Simulation summary

1. InS₃Sn in P3̄1m: r2SCAN+rVV10 effective mass of holes in the a–b plane 3.1 m_0, c-axis hole effective mass 0.73 m_0
2. Ce₂Cs₂S₆Sn in C2/m: r2SCAN+rVV10 hole effective mass along a 2.6 m_0, mh* along b 3.2 m_0
3. CrCs₂I₆Li in P3̄m1: r2SCAN+U+rVV10 effective mass of holes in the a–b plane 0.84 m_0, c-axis hole effective mass 1.6 m_0
4. Ag4TeO5 in I4/m: DFT (r2SCAN) effective mass of holes in the a–b plane 4.2 m_0, c-axis hole effective mass 1.5 m_0
5. C₁₆H₆O₈Zn₂ in C2/c: r2SCAN+rVV10 effective hole mass along a direction tilted 7° from the c axis 9.0 m_0, mh* along b 9.3 m_0, hole eff. mass (7° from bc-plane normal) 18 m_0
6. AcK₂NpS₄ in P2/m: r2SCAN+rVV10 mh* along b 1.9 m_0, m*h (∥ [101]) 2.8 m_0
7. CsCrVI6 in P312: r2SCAN+U+rVV10 effective mass of holes in the a–b plane 20 m_0, c-axis hole effective mass 20 m_0
8. NaB3O3(OH)4 in C2/c: DFT (r2SCAN) hole effective mass mh* at 23° to the [101̄] axis 9.8 m_0, hole effective mass mh* at 30° to the [101] axis 38 m_0
9. Cl₆CsMgSm in P312: r2SCAN+rVV10 effective mass of holes in the a–b plane 4.4 m_0
10. FeNbRbSe₃ in P2₁/m: DFT (r2SCAN) mh* along b 0.45 m_0, c-axis hole effective mass 1.4 m_0, mh* normal to the bc plane 50 m_0
11. CoAs2 in P21/c: DFT (r2SCAN) hole mass 9° off the ab-plane normal 0.36 m_0, mh* along b 0.61 m_0, hole band mass in a direction inclined at 9° to [100] 1.0 m_0
12. K₄Se₆SiSn in P1: r2SCAN+rVV10 hole effective mass mh* at 9° to the [111̄] axis 2.2 m_0, hole effective mass mh* at 18° to the [11̄1] axis 5.5 m_0, hole effective mass mh* at 16° to the [011] axis 9.1 m_0
13. FeO₃Zn in P1̄: r2SCAN+U hole effective mass mh* at 17° to the [11̄1̄] axis 2.3 m_0, hole effective mass mh* at 16° to the [110] axis 6.1 m_0, hole effective mass mh* at 23° to the [011̄] axis 7.5 m_0
14. orthorhombic rhenium(IV) oxide: DFT (r2SCAN) mh* along b 0.71 m_0, c-axis hole effective mass 0.85 m_0, hole effective mass along a 12 m_0
15. BrF₆HgP in P1: r2SCAN+rVV10 hole band mass in a direction inclined at 2° to [100] 2.5 m_0, mh* (2° from b*) 19 m_0
16. BaSnTe₂ in P2₁/c: r2SCAN+rVV10 effective hole mass along a direction tilted 3° from the c axis 0.42 m_0, mh* perpendicular to that direction 2.4 m_0
17. K2OsBr6 in C2/m: r2SCAN+rVV10 mh* along b 1.4 m_0, c-axis hole effective mass 1.6 m_0
18. Br₄Cl₂K₂Os in C2/m: r2SCAN+rVV10 mh* along b 1.3 m_0, c-axis hole effective mass 1.5 m_0
19. BiCsMnSe₃ in Cmcm: r2SCAN+rVV10 c-axis hole effective mass 0.44 m_0, hole effective mass along a 0.80 m_0, mh* along b 2.9 m_0
20. Na4AlSbO6 in C2: DFT (r2SCAN) hole effective mass mh* at 9° to the [101̄] axis 8.0 m_0, hole effective mass mh* at 14° to the [101] axis 11 m_0, mh* along b 15 m_0
21. barium divanadate in C2/m: DFT (r2SCAN) mh* along b 2.4 m_0, effective hole mass along a direction tilted 11° from the c axis 5.2 m_0, hole eff. mass (11° from bc-plane normal) 14 m_0
22. RaFeBr4 in I4122: r2SCAN+U+rVV10 effective mass of holes in the a–b plane 25 m_0, c-axis hole effective mass 4.6 m_0
23. C₁₃H₁₁NNiO₆ in P1̄: r2SCAN+rVV10 hole effective mass mh* at 10° to the [111] axis 26 m_0
24. Na2PtIr2S6 in C2/m: DFT (r2SCAN) mh* along b 1.1 m_0, hole band mass in a direction inclined at 6° to [100] 1.2 m_0, hole mass 6° off the ab-plane normal 1.8 m_0